At the band alignment in G0W0 (on r²SCAN's bands) level, the (0001) surface plane of beta-ZrNI shows an electron affinity by G0W0 at the most stable face of 4.35 eV.
According to band alignment in G0W0 (on r²SCAN's bands), the (0001) surface plane of ilmenite ZnSnO3 has an electron affinity by G0W0 at the most stable face of 4.59 eV.